When monoclinic S6Sr2Tl3U (space group C2/m, monoclinic) is calculated with r2SCAN+rVV10 shifted to the HSE06 gap, the static index of refraction (electronic only) is 2.45, the electronic contribution to the dielectric constant is 6.03, the RI at 589 nm is 2.63, the long-wavelength Δn is 0.109, the refractive-index anisotropy at 589 nm is 0.140 and the energy at which direct absorption first reaches 1 per micrometre is 2.89 eV. When MgCoCl<sub>4</sub>·8H<sub>2</sub>O (space group No. 2) is calculated with r2SCAN+U+rVV10 shifted to the HSE06 gap, the energy at which direct absorption first reaches 1 per micrometre is 5.58 eV, the calculated absorption onset relative to the band gap is 0.72 eV, the energy at which direct absorption first reaches 10 per micrometre is 6.54 eV, the α at 589 nm (direct transitions only) is 0.00 per μm and the ideal solar cell efficiency for a 0.5 μm thick absorber with direct absorption only is 0.0 %. We ran DFT (r2SCAN) on TaNbB2 (space group Amm2) and found that its L* is 78, its CIE 1976 a* coordinate is 0.00, its color parameter b* is 9 and its C* is 9. When SrAs<sub>4</sub> (space group No. 92) is calculated with r2SCAN+rVV10, the 11 component of the elastic stiffness tensor in Voigt notation is 38.1 GPa, the 12 component of the elastic stiffness tensor in Voigt notation is 27.3 GPa, the 13 component of the elastic stiffness tensor in Voigt notation is 31.4 GPa, the 33 component of the elastic stiffness tensor in Voigt notation is 63.0 GPa, the 44 component of the elastic stiffness tensor in Voigt notation is 11.4 GPa and the 66 component of the elastic stiffness tensor in Voigt notation is 19.3 GPa. When Ta<sub>2</sub>RuRh (space group No. 139) is calculated with DFT (r2SCAN), the ⟨V<sub>Bader</sub>⟩(Ta) is 13.7 Å³, the ⟨V<sub>Bader</sub>⟩(Ru) is 18.0 Å³ and the ⟨V<sub>Bader</sub>⟩(Rh) is 17.6 Å³. When Ba<sub>2</sub>TmReO<sub>6</sub> (space group No. 225) is calculated with DFT (r2SCAN), the V<sub>zz</sub> at the Ba nucleus is 0.00 ×10²¹ V/m², the V<sub>zz</sub> at the Tm nucleus is 0.00 ×10²¹ V/m², the V<sub>zz</sub> at the Re nucleus is 0.00 ×10²¹ V/m², the V<sub>zz</sub> at the O nucleus is 2.54 ×10²¹ V/m², the O quadrupolar asymmetry parameter η<sub>Q</sub> is 0.00 and the absolute value of the nuclear quadrupole coupling constant of oxygen is 1.57 MHz. When Y<sub>2</sub>FeRu<sub>3</sub> (space group No. 166) is calculated with DFT (r2SCAN), the Y magnetic moment is -0.10 μ_B, the Fe magnetic moment is 2.86 μ_B and the Ru magnetic moment is -0.08 μ_B. When NaLa<sub>2</sub>CoO<sub>6</sub> (space group No. 14) is calculated with r2SCAN+U, the volume per atom is 12.4 A^3/atom. We ran r2SCAN+rVV10 on Rb<sub>2</sub>YInI<sub>6</sub> (space group No. 146) and found that its density ρ is 4.11 g/cm^3. When LaNiP (space group No. 109) is calculated with DFT (r2SCAN), the volume per atom is 19.1 A^3/atom. When Rb<sub>2</sub>GdScS<sub>4</sub> (space group No. 164) is calculated with r2SCAN+rVV10, the total magnetic moment per atom is 0.00 μB per atom. We ran DFT (r2SCAN) on Mg<sub>2</sub>CrRh<sub>9</sub> (space group No. 123) and found that its bulk elastic modulus is 208 GPa.